Simulation summary

| compound | symmetry | case | method | remark | result |
|---|---|---|---|---|---|
| dehydrated a-SiO₂ surface carrying free OH groups (1.4 per nm²) alongside strained, exposed Si atoms | - | C atom (bonded to 2 H and 2 C; one of 2 alike) of intact adsorbed butanal, surface coverage 0.69 nm⁻² | HSE06 ΔSCF on r2SCAN+rVV10 geometries | not checked against measurements; one small patch, and a learned potential made the glass; the surface is metastable, as it has a lower form; at best metastable, as a reacted form is lower | core-level C 1s binding-energy shift (relative to C bonded to 2 H and 2 C in gaseous butanal, 1.50 and 1.52 Å from its heavy neighbours) 0.81 eV |
| HfO2 | Pca21 | Mg on Hf's site next to Si on Hf's site, in its lowest form at each charge | HSE | not checked against measurements | relaxation volume (charge -3, Fermi level at the valence band top) 6.9 Å³; relaxation volume (charge -3, Fermi level at the conduction band bottom) 2.7 Å³ |
| borosilicate glass with four B to 15 Si (modelled as Si30B8O72) | - | reaction Si-O + HF → Si-F + H-O of one molecule with one Si-O bond, at one 1.63 Å bond picked for a low transition state, with the attacked Si bonded to 4 O, and the leaving O to 2 Si at an angle of 133° to the bond | rev-vdW-DF2 on r2SCAN+rVV10 geometries | barely checked against measurements; the glass is a bond-switching model; probably about 0.2 eV too low, to judge by coupled cluster on molecules | transition-state energy (relative to the free gas and the empty glass) 0.60 eV; activation barrier (from the molecule's lowest state beside the bond) 1.08 eV |
| AlF⁺ formation from gas-phase AlFI (e⁻ + AlFI → AlF⁺ + I + 2e⁻) | - | - | B2GP-PLYP-D3(BJ)//ωB97X-D3(BJ) | not checked against measurements | thermochemical threshold energy at 0 K 11.07 eV |
| reaction Ti(CH3CH(CH3)O)4* → Ti(CH3CH(CH3)O)3(CH3C(CH3)O)* + H* on Si-terminated C49-TiSi2(021) (axes a < c < b) | - | - | RPBE//rev-vdW-DF2 | the reactant is unbound in this method, so this means little | activation barrier from the adsorbed reactant 1.53 eV |
| 5-atom Ru cluster on the bare TiC(100) surface | - | lowest-energy structure found, unreacted with the surface | RPBE | the same calculation in r2SCAN+rVV10 missed its lab check; a cluster reacted with the surface in this method | binding energy per atom against isolated adatoms (positive if bound) 0.93 eV; energy to detach one atom as an isolated adatom 0.79 eV; energy per atom relative to the bulk metal 1.29 eV; binding energy per atom against free atoms (positive if bound) 4.69 eV |
| amorphous InGaZnO4 of low density (5.24 g/cm³) | - | O atom (bonded to 1 In and 2 Ga; 1.81 Å from the defect) at interstitial H (charge -1; as a hydroxyl; nearest metals Ga at 2.3 Å, Zn at 2.6 Å, Ga at 2.7 Å, Ga at 3.0 Å and In at 3.6 Å) | LAK on r2SCAN geometries | such values missed their lab check; a learned potential made the glass; metals trap two of the electrons, and in HSE06 such forms are almost never as stable as charge +1; the sign means little, as η is near 1 | quadrupole coupling C_Q of ¹⁷O 3.95 MHz |
| Ge(GeH₃)₃–OH + HF reaction in water (Ge–O cleavage, cluster model of Ge) | - | microsolvated by 3 additional H2O, c(etchant) = 1 mol/L, direct path without an adduct | PBE0-D3(BJ)/SMD//B3LYP-D4 | this method missed its lab check; the change with temperature is unreliable | log10 of the Eyring rate per bond in s⁻¹ (80 °C, 1 mol/L of etchant) -0.2 |
| bare Ru(0001) slab | - | H2 adsorbed, lateral cell area 1.01 nm², under 10 Pa of gas | transition-state theory on r2SCAN+rVV10 | the adsorbed molecule has a nearly broken bond | log10 of the equilibrium fractional coverage by the intact molecule, ignoring reactions (250 °C) -3.3 |
| Si | Fd-3m | interstitial Ti at the Frank partial of interstitial type, Burgers vector 1/3⟨111⟩, line along ⟨110⟩, fault plane (111), core structure: 5/7 ring, with every atom fourfold, one defect per 15.4 Å of line | r²SCAN | - | distance from Ti to its nearest atom (in the bulk, charge +1) 2.47 Å; Löwdin charge of Ti (in the bulk, charge +1) 0.51 e; Hirshfeld moment of Ti (in the bulk, charge +1) 1.41 μB |
| Zn₁₂Pt₇ | Pbam | - | optB88-vdW//rev-vdW-DF2 | not checked against measurements | harmonic enthalpy of formation at 298 K -0.484 eV/atom |
| gaseous Co(CO)3 | - | name: tricarbonylcobalt | CCSD(T)//ωB97X-D3(BJ) | not checked against measurements; a large triples correction; spin-contaminated | vertical electron affinity 1.80 eV; adiabatic electron affinity 2.22 eV; anion vertical detachment energy 2.51 eV |
| reaction MoHCp(CO)3* + O* → MoHCp(CO)2* + CO2* on Mo(110) | - | - | harmonic transition-state theory on optB88-vdW//rev-vdW-DF2 | the same calculation in rev-vdW-DF2 missed its lab check on barriers; only an estimate, as no saddle converged | log10 of the forward rate constant in s⁻¹ (200 °C, per site at unit coverages) -5.0; log10 of the forward rate constant in s⁻¹ (300 °C, per site at unit coverages) -1.8; log10 of the forward rate constant in s⁻¹ (400 °C, per site at unit coverages) 0.4; log10 of the backward rate constant in s⁻¹ (300 °C, per site at unit coverages) 6.4 |
| gas-phase dissociative ionization e⁻ + Cu(acac)(SMe2) → Cu(SMe2) + acac⁺ (rearranged) + 2 e⁻ | - | acac: acetylacetonato | PBE0-D3(BJ)//ωB97X-D3(BJ) | not checked against measurements | thermochemical threshold energy at 0 K 12.43 eV |
| bare W(110) slab | - | Mo(CO)6 adsorbed on a full inhibitor layer of CF3COOH (bound by CF3COOH → C2OF3* + O* + ½ H2; 3.4 per nm²), lateral cell area 1.48 nm², under 10 Pa of gas | transition-state theory on optB88-vdW//r2SCAN+rVV10 | not checked against measurements; with estimated vibrations | log10 of the equilibrium fractional coverage by the intact molecule, ignoring reactions (250 °C) -14.3 |
| dissociation of an isolated ZrCl₃I molecule into ZrCl₂I and Cl⁻ upon capture of a free electron | - | - | PBE0-D3(BJ)//ωB97X-D3(BJ) | not checked against measurements | thermochemical threshold energy at 0 K 1.33 eV |
| vacuum-separated ZrO₂ (001) slab containing 6 cation layers and constructed from the monoclinic structure (space group P21/c) | - | 1 O per face in a 27 Å² surface unit cell, each replaced with 2 Cl | one-shot HSE06 on r2SCAN+rVV10 orbitals and geometries | this method missed its lab check; the k-mesh can miss a band edge | ionisation energy (from the bulk band edge, mean of both faces) 9.13 eV |
| Hf₂Si | I4/mcm | Hf_Si–Si_i complex, minimum-energy arrangement from the configurations searched | r²SCAN | - | relaxation volume (96-site supercell) 30.5 Å³ |
| interstitial Mo atom in porous organosilicate glass (SiCOH) with two methyls per three Si atoms | - | charge state 0, averaged over the lowest-energy site in each cell | r²SCAN | this method missed its lab check; the glass is a bond-switching model | distance from Mo to its nearest atom 1.72 Å |
| a shorted capacitor of tetragonal (P4mm) BaTiO3 (001) between RuO2-ended SrRuO3(001) electrodes | - | 17 cation planes thick, ending in BaO, cubic perovskite SrRuO3 strained to fit the film, abrupt single-domain model, with Pb in place of all the outermost cations at its top interface, polarized toward the top interface, planes counted from the interface that the polarization points away from | r2SCAN+rVV10 | not checked against measurements | out-of-plane polar cation-anion offset in cation plane 13 0.07 Å; out-of-plane polar cation-anion offset in cation plane 14 0.09 Å; out-of-plane polar cation-anion offset in cation plane 15 0.07 Å; out-of-plane polar cation-anion offset in cation plane 16 0.08 Å; out-of-plane polar cation-anion offset in cation plane 17 0.08 Å |
| gas-phase dissociation MoCp(OMe) → MoCp + OCH3 | - | - | PBE0-D3(BJ)//ωB97X-D3(BJ) | not checked against measurements | bond dissociation energy at 0 K 4.73 eV |
| gaseous Ru(CO)3(N2) | - | name: tricarbonyl(dinitrogen)ruthenium | ωB97M-V//ωB97X-D3(BJ) | not checked against measurements | vertical ionization energy 7.86 eV; vertical electron affinity 1.02 eV; adiabatic electron affinity 1.34 eV; anion vertical detachment energy 1.88 eV |
| RhCl(PF₃)₂* decomposition to RhCl(PF₃)* + PF₃* on an Si-terminated MnP-type RhSi(011) slab with axes labelled so that b < a < c | - | - | RPBE//rev-vdW-DF2 | this method puts whole depositions too far uphill | reaction energy (each species adsorbed separately) 0.45 eV |